Simulation summary

Crystal	Case	Method	Remark	Result
bare (0001)-oriented ruthenium surface	surface Ru atom (bonded to H and 9 Ru, and to Si of the adsorbate; 0.1 Å above the adsorbate-free surface's top heavy atom) beside intact adsorbed SiH2, at a coverage of 0.99/nm²	PBEsol ΔSCF on r2SCAN+rVV10 geometries	its lab check passed, but had no case like this; partly dissociated, with a bond stretched by over 18%; at best metastable, as a reacted form is lower	Fermi-referenced Ru 3d5/2 XPS binding energy calibrated to a single measured peak 279.80 eV; XPS chemical shift of Ru 3d5/2 from the substrate component -0.19 eV
RuAl(110) (clean surface)	surface Ru atom (bonded to 6 Al and 4 Ru, and to 2 C of the adsorbate; 0.2 Å above the adsorbate-free surface's top heavy atom) beside intact adsorbed W(CO)6, at a coverage of 1.00/nm²	RPBE ΔSCF on r2SCAN+rVV10 geometries	its lab check passed, but had no case like this; its calibration, in a metal, may not carry over; at best metastable, as a reacted form is lower	Fermi-referenced Ru 3d5/2 XPS binding energy calibrated to a single measured peak 279.27 eV